Task: estimate the DFT-PBEsol result for neutral V_Mg in Mg2HgZnO4 in P4/mmm, no. 123 (32-atom simulation cell, with respect to the elemental phases).
Answer: defect formation enthalpy ΔHf 3.83 eV

Task: estimate the AM05 result for neutral H_i in HfVN2 in P-6m2, no. 187 (32-atom simulation cell, with respect to the elemental phases) (remark: doubtful: it includes the strain energy of another functional's geometry).
Answer: defect formation enthalpy ΔHf 0.49 eV

Task: estimate the r2SCAN+rVV10 result for neutral V_Sr in β-strontium disilicide (supercell size: 30 atoms, chemical potential limit: Sr-rich) (remark: doubtful: it includes the strain energy of another functional's geometry).
Answer: defect formation enthalpy ΔHf 3.82 eV

Q: What does DFT-PBE give for neutral V_Ta (6-fold site) in TaMoN2 in P3, no. 143 (36-atom simulation cell, with respect to the elemental phases) (remark: doubtful: it includes the strain energy of another functional's geometry)?
A: The defect formation enthalpy ΔHf is 0.87 eV.